| Crystal | Symmetry | Case | Theory | Remark | Result |
|---|---|---|---|---|---|
| TiNb2C2 | C2/c, no. 15 | substitutional zirconium impurity at the titanium site, 1 in 6 | DFT (r2SCAN) | - | density of states N(E) averaged over approximately EF ± 0.4 eV 0.488 states/eV per atom |
| Zn2SnGeAsSb3 | P1, no. 1 | - | PET-OMat-S (machine-learned potential) | - | VRH shear modulus G 23.86 GPa; VRH-averaged elastic modulus E 60.69 GPa; highest phonon frequency at q = 0 for the cell used in the calculation 223.6 cm-1; enthalpy of mixing ΔH_mix from the C2 end members Zn2Sn2AsSb3 and Zn2Ge2AsSb3 3.142 meV per atom; Poisson's ratio (Voigt–Reuss–Hill average) 0.272; isotropic aggregate VP 3.770 km/s |
| Sr2MgAg | P4/mmm, no. 123 | (110)-oriented surface, 5.5 Å film | mBEEF | - | work function 2.49 eV |
| CaCu2O3 | Pmmn, no. 59 | - | DFT (r2SCAN) | - | density of states N(E) averaged over approximately EF ± 0.4 eV 0.278 states/eV per atom |
| BeCdSe2 | Pna21, no. 33 | (010)-oriented surface, 11.9 Å film | HSE12s | doubtful: it includes the strain energy of another functional's geometry | surface energy per unit area 0.34 J m-2 |
| BaTiN2 | P4/nmm, no. 129 | substitutional niobium impurity at the titanium site, 1 in 8 | r2SCAN+D3(BJ)-ATM | - | calculated max. energy gap near EF 0.880 eV; calculated energy gap between occupied and unoccupied states 0.000 eV |
| AuCuIn2Te4 | I-4 | - | PET-OMat-S+D3(BJ) (machine-learned potential) | - | heat of formation -0.17 eV per atom |
| Pd2AuSe3 | P-3m1 | neutral Au vacancy, 36-atom cell | DFT (PBEsol) | - | density of states N(E) averaged over approximately EF ± 0.4 eV 0.416 states/eV per atom |
| WIr7 | Fm-3m, no. 225 | neutral iridium antisite on the tungsten site, 32-atom cell | DFT (r2SCAN) | - | average displacement of first-nearest-neighbor atoms away from the defect site 0.015 angstrom; maximum host-atom displacement Δr_max 0.015 angstrom |
| Cs2BrClF2 | I4mm | neutral Cl vacancy, 30-atom cell | DFT (r2SCAN) | - | net spin magnetic moment per cell 1 μB; max. atomic spin moment ms 0.517 μB |
| Ga2SiSe | I-42d | - | MS-PBEl | doubtful | electron effective mass m* 0.09 mₑ |
| Pd2P | P31m, no. 157 | substitutional zinc impurity at the palladium site (11-fold site), 1 in 18 | DFT (PBEsol) | - | density of states N(E) averaged over approximately EF ± 0.4 eV 0.518 states/eV per atom |
| BaIrNiZn | R3m, no. 160 | - | DFT (PBEsol) | - | density of states N(E) averaged over approximately EF ± 0.2 eV 0.559 states/eV per atom; mean Fermi velocity ⟨vF⟩ 3.632 10⁵ m/s; VRH shear modulus G 25.86 GPa; VRH-averaged elastic modulus E 70.00 GPa; stiffness matrix element C11 186.9 GPa; stiffness matrix element C12 85.89 GPa |
| Y3AuZn2 | P-3m1, no. 164 | - | hybrid DFT (HSE06) | doubtful: it includes the strain energy of another functional's geometry | heat of formation -0.57 eV per atom |
| Mn3CuO4 | Fmmm, no. 69 | - | DFT (PBEsol) | doubtful: the cell and its end members may not have kept one structure | enthalpy of mixing ΔH_mix from the P42/mmc end members CuO and MnO -69.15 meV per atom |
| Ag4Ga4TeSSe6 | P1, no. 1 | - | DFT (PBEsol) | - | density of states N(E) averaged over approximately EF ± 0.4 eV 0.185 states/eV per atom |